Computed values

- rhombohedral Ni-Pt-Sn compound Ni₂PtSn₄ in R3̄m: DFT-r2SCAN formation energy -0.31 eV/atom
- monoclinic potassium lead cerium selenide (K₃Pb₂CeSe₆) in C2/m: r2SCAN+rVV10 plasma frequency 1.56 eV, rms Fermi velocity 2.14 ×10⁵ m/s, resistivity times mean free path 46.2 ×10⁻¹⁶ Ω m², lowest plasma frequency 0.16 eV, highest plasma frequency 1.91 eV, resistivity times mean free path along best axis 30.8 ×10⁻¹⁶ Ω m²